Simulation summary

Within r2SCAN+U+rVV10, Fe3Sb2O7Br in No. 160 is found to have an atomic volume of 14.7 Å³/atom.

SrHF (strontium hydride fluoride) in No. 216 was studied in r²SCAN, where its atomic volume equals 16.3 Å³/atom.

Ti3PtP2 in Pm was studied in r2SCAN+rVV10, where its atomic volume equals 15.6 Å³/atom.

Ti11S2 in C2/m was studied in r²SCAN, where its atomic volume equals 16.2 Å³/atom.

Within r²SCAN, GdV in No. 2 is found to have an atomic volume of 23.8 Å³/atom.

Within r²SCAN, Fe3IrPd2 in P4/mmm is found to have an atomic volume of 13.6 Å³/atom.

HfMnP in No. 62 was studied in r²SCAN, where its atomic volume equals 14.3 Å³/atom.

Within r²SCAN, AgInI2 in No. 140 is found to have an atomic volume of 33.9 Å³/atom.

Within r2SCAN+U, Cr(BF4)F2 in No. 12 is found to have an atomic volume of 12.1 Å³/atom.

Within r2SCAN+rVV10, ScAlSe3 in No. 12 is found to have an atomic volume of 25.1 Å³/atom.

Within r²SCAN, Hf2Ir6B in No. 225 is found to have an atomic volume of 14.5 Å³/atom.

CuNi2CrO6 in No. 11 was studied in r2SCAN+U, where its atomic volume equals 10.5 Å³/atom.

Within r²SCAN, Mn2Co4Ga in No. 99 is found to have an atomic volume of 11.6 Å³/atom.

Within r2SCAN+rVV10, La2GeTe4 in No. 62 is found to have an atomic volume of 34.1 Å³/atom.

Within r²SCAN, TiIrZn in No. 164 is found to have an atomic volume of 14.5 Å³/atom.

Mg3InN3 in No. 62 was studied in r²SCAN, where its atomic volume equals 12.9 Å³/atom.

AgAu4Zn2Al in No. 123 was studied in r2SCAN+rVV10, where its atomic volume equals 16.0 Å³/atom.

Hf6Zr2C in No. 11 was studied in r²SCAN, where its atomic volume equals 20.6 Å³/atom.

Within r²SCAN, WCuSi2 in No. 11 is found to have an atomic volume of 14.3 Å³/atom.

Ta2VBi in No. 131 was studied in r2SCAN+rVV10, where its atomic volume equals 18.1 Å³/atom.

Ru2VSb in No. 225 was studied in r²SCAN, where its atomic volume equals 15.1 Å³/atom.

Mn4Fe4F25 in No. 1 was studied in r2SCAN+U, where its atomic volume equals 13.2 Å³/atom.

Within r2SCAN+U+rVV10, Mn2WO7 in No. 15 is found to have an atomic volume of 10.0 Å³/atom.

Within B3LYP, Ca3TbAlTi3O12 in Ibca is found to have an atomic volume of 12.9 Å³/atom.